Compound & Symmetry & Functional & Work of adhesion to Mg(0001) by r2SCAN [J/m²] & Energy of the interface with Mg(0001) by r2SCAN [J/m²] & Wetting ratio with Mg(0001) by r2SCAN \\
\hline
monoclinic Zr$_{4}$Zn$_{2}$O & C2/m, monoclinic & DFT (r2SCAN) & 1.85 & 0.40 & 1.51 \\